First-principles data

| Formula | Space group | System | Method | Result |
|---|---|---|---|---|
| La3YLu2O9 | P3m1 | +1% uniaxial strain along [0001] | MACE-MPA-0 (machine-learned potential) | mean atomic volume 14.8 Å^3/atom |
| CrAsSe₄ | C2/m | UUD spin structure | rev-vdW-DF2 | total magnetic moment per atom 0.11 μB/atom |